| crystal | symmetry | case | functional | remark | result |
|---|---|---|---|---|---|
| rutile GeO2 | - | Cu interstitial (Cu(i)), best-case growth conditions for incorporation, μ_Cu = 0 eV with the elemental standard state as zero | r2SCAN with HSE06 band edges | a lower state may be missing; an unsure finite-size correction; not checked against measurements | charge-state +3 formation energy (EF at the VB maximum) -1.21 eV |
| rhombohedral LaAlO3 | R-3c, no. 167 | Pd incorporated on the La sublattice (Pd(La)), dopant-favourable growth limit, (Δμ_Pd, Δμ_La) = (-0.08, -8.13) eV with respect to the elements | r2SCAN with HSE06 band edges | not checked against measurements | charge-state +1 formation energy (EF at the VB maximum) 1.65 eV; charge-state 0 formation energy (EF at the VB maximum) 2.67 eV; charge-state -1 formation energy (EF at the VB maximum) 4.56 eV; charge-state -2 formation energy (EF at the VB maximum) 7.13 eV; charge-state -3 formation energy (EF at the VB maximum) 11.04 eV; E_form (EF at midgap) 1.81 eV |